DFT results

With r2SCAN+U, we obtain for MgNiO3 (R-3) an average self-force constant of Mg of 178 N/m, an average self-force constant of Ni of 573 N/m and an average self-force constant of O of 258 N/m. With r2SCAN+U, we obtain for Ni2MgO4 (I41/amd) an average self-force constant of Mg of 196 N/m, an average self-force constant of Ni of 404 N/m and an average self-force constant of O of 224 N/m. Calculations on Ir5AuS8 (F-43m) with r²SCAN yield an average self-force constant of Au of 71 N/m, an average self-force constant of Ir of 239 N/m and an average self-force constant of S of 193 N/m. With r2SCAN+rVV10, we obtain for C4H2KN3O (P21/c) an average self-force constant of K of 42 N/m, an average self-force constant of C of 824 N/m, an average self-force constant of O of 414 N/m, an average self-force constant of N of 690 N/m and an average self-force constant of H of 265 N/m.